Calculated properties

amorphous InGaZnO4 (cooled at 3 K/ps), Ga atom (neighbours O at 1.87, 1.90 and 1.92 Å; H at 1.53 Å; nearest metal Ga at 2.96 Å; 1.53 Å from the defect) at an O vacancy holding one H (charge -1; as H on metal; the missing O was bonded to 3 Ga; nearest metals Ga at 1.9 Å, Ga at 2.4 Å, Ga at 2.5 Å, Ga at 2.7 Å and Zn at 3.4 Å)
functional: HSE06 on r2SCAN geometries
remark: such values missed their lab check; a learned potential made the glass; it may ionize in a larger cell; metals trap two of the electrons, and in HSE06 such forms are almost never as stable as charge +1
C_Q (e²qQ/h) of ⁷¹Ga: -31.4 MHz
quadrupolar asymmetry parameter η$_{Q}$: 0.14